Calculated properties

ordered Mg0.75Cd0.25Te (P-43m), point defect Y_{Cd}, chemically ordered alloy
functional: DD-RSH-CAM
shortest Y–Te bond length, q = 0: 2.93 Å
Δr(Y) from the lattice site, q = 0: 0.46 Å